Simulation summary

crystal & space group & case & functional & remark & result \\
\hline
wurtzite AlN & P63mc & Zn on Al's site next to a vacancy of Al, charge -1, spin 3/2, about Cs symmetry, nucleus: Zn with 4 N at 1.97 to 2.03 Å, part of the defect, 1.97 Å from the atom with the most spin & r2SCAN on HSE06 geometries & - & quadrupole coupling eQVzz/h of ⁶⁷Zn -4.09 MHz; net spin on the atom (in its Voronoi cell) 0.019 electrons \\
clean Ru(0001) surface & - & band of the antisymmetric C-H stretch of CH3 bonded to C (6 modes per cell) at the reacting site after the step Cu(acac)2 → Cu(acac)* + acac*, cell area 1.0 nm² & r2SCAN+rVV10 & not checked against measurements; the product may have lower forms & infrared intensity (per cell, field normal to the surface) 3.7 km/mol \\